First-principles data

At the revPBE0 level, K2PdS2 (space group Cmc21) shows a bulk modulus of 33 GPa.

According to OFR2, NbWV2Ge2 (space group P4mm) has a volume of 15 Å³/atom.